Simulation summary

According to DFT (LDA), a neutral Sr vacancy in cubic SrTiO3 [Pm-3m] (35-atom cell, from the pure elements) has a formation energy of 9.31 eV.
According to DFT (LDA), a neutral Sn vacancy (site 1 of 2) in LiSbSn2O6 [R3] (30-atom cell, from the pure elements) (remark: doubtful: it includes the strain energy of another functional's geometry) has a formation energy of 4.65 eV.
At the DFT-PBEsol level, a neutral Y-on-Ti antisite in YTiGe [P4/nmm] (24-atom cell, from the pure elements) shows a formation energy of 0.87 eV.
At the DFT (LDA) level, a neutral As-on-P antisite defect in tetragonal AsIn₄N₂P [I4̄2m] (32-atom cell, from the pure elements) (remark: doubtful: it includes the strain energy of another functional's geometry) shows a formation energy of 0.18 eV.
According to PET-OMat-S (machine-learned potential), the neutral P self-interstitial in orthorhombic As₂Ga₃P [Imm2] (30-atom cell, from the pure elements) has a formation energy of 2.80 eV.
According to DFT-PBEsol, a neutral Co vacancy in rhombohedral CoCu₅ [R3̄m] (24-atom cell, Cu-rich) has a formation energy of 2.92 eV.
At the revTPSS level, a neutral Ag vacancy in Li2AgIn [F-43m] (32-atom cell, from the pure elements) (remark: doubtful: it includes the strain energy of another functional's geometry) shows a formation energy of 1.12 eV.
According to PET-OMat-S (machine-learned potential), a neutral Hf vacancy (site 2 of 2) in rhombohedral ordered Hf₀.₇₅Ti₀.₂₅C [R3̄m] (32-atom cell, from the pure elements) has a formation energy of 9.34 eV.
At the WC level, the neutral O self-interstitial in cubic BaMnO₃ [Pm3̄m] (40-atom cell, from the pure elements) (remark: doubtful: it includes the strain energy of another functional's geometry) shows a formation energy of 2.33 eV.
According to DFT (LDA), a neutral In vacancy in LiInSnO4 [Pmc21] (28-atom cell, from the pure elements) (remark: doubtful: it includes the strain energy of another functional's geometry) has a formation energy of 9.37 eV.
According to DFT-PBEsol, a neutral Ti vacancy (10-fold site) in orthorhombic ordered Zr₀.₂₅Ti₀.₇₅Si₂ [C222] (36-atom cell, from the pure elements) has a formation energy of 4.13 eV.
At the DFT-r2SCAN level, a neutral As-on-Ga antisite defect in trigonal Al₂As₂GaP [P3m1] (24-atom cell, from the pure elements) (remark: doubtful: it includes the strain energy of another functional's geometry) shows a formation energy of 2.51 eV.
At the DFT-PBEsol level, a neutral Mo vacancy in orthorhombic B₄Mo [Immm] (25-atom cell, Mo-rich) shows a formation energy of 5.20 eV.
At the optB88-vdW level, a neutral Si vacancy (site 2 of 5) in rhombohedral ordered Sn₀.₃₇₅Si₀.₆₂₅ [R3m] (32-atom cell, Si-rich) (remark: doubtful: it includes the strain energy of another functional's geometry) shows a formation energy of 1.40 eV.
At the optB88-vdW level, a neutral S-on-Se antisite (site 1 of 3) in Nb2SSe3 [P-6m2] (36-atom cell, from the pure elements) (remark: doubtful: it includes the strain energy of another functional's geometry) shows a formation energy of -0.69 eV.
At the vdW-DF-cx level, a neutral Si vacancy (site 1 of 2) in tetragonal O₈ScSi₂Ta [I4̄m2] (36-atom cell, from the pure elements) (remark: doubtful: it includes the strain energy of another functional's geometry) shows a formation energy of 11.53 eV.
According to PBE+D3(BJ), the neutral Mo self-interstitial in orthorhombic Mo₃ReS₈ [Pmm2] (24-atom cell, from the pure elements) has a formation energy of 1.64 eV.
According to DFT-PBEsol, a neutral Se vacancy in trigonal ordered Mg₀.₅Zn₀.₅S₀.₇₅Se₀.₂₅ [P3m1] (32-atom cell, from the pure elements) has a formation energy of 3.62 eV.
At the DFT-PBEsol level, a neutral In-on-Sc antisite defect in hexagonal ordered Sc₀.₅In₀.₅N [P6̄m2] (32-atom cell, from the pure elements) shows a formation energy of 3.90 eV.
According to vdW-DF2, a neutral In vacancy in orthorhombic ordered Sc₀.₅In₀.₂₅Al₀.₂₅N [Pmm2] (32-atom cell, from the pure elements) (remark: doubtful: it includes the strain energy of another functional's geometry) has a formation energy of 2.22 eV.
At the MACE-MPA-0+D3(BJ) (machine-learned potential) level, a neutral Cs-on-K antisite (next to 2 Br and 4 I) in CsK2RbI2Br2 [I-4m2] (32-atom cell, from the pure elements) shows a formation energy of -0.02 eV.
At the DFT-PBEsol level, a neutral H interstitial in beta-Si3N4 [P63/m] (28-atom cell, Si-rich) shows a formation energy of 3.56 eV.
According to PET-OMat-S (machine-learned potential), the neutral In self-interstitial in AgCl₆Cs₂In double perovskite [Fm3̄m] (30-atom cell, from the pure elements) has a formation energy of 0.98 eV.
According to DFT-PBEsol, a neutral Sb vacancy in a sheet of InSbTe₃ (20-atom cell, from the pure elements) has a formation energy of 1.96 eV.